Calculations on a Ga atom (bonded to 4 O; 3.36 Å from the defect) at an O vacancy holding two H (charge +2; as one H on metal and a hydroxyl; the missing O was bonded to 1 In, 1 Ga and 1 Zn; nearest metals In at 2.0 Å, Ga at 2.0 Å, Zn at 2.5 Å, Zn at 2.9 Å and Ga at 2.9 Å) in InGaZnO4 (amorphous, quench rate = 3 K/ps) with r²SCAN (remark: such values missed their lab check; a learned potential made the glass) yield a ⁷¹Ga C_Q of -10.8 MHz and a quadrupolar asymmetry of 0.38.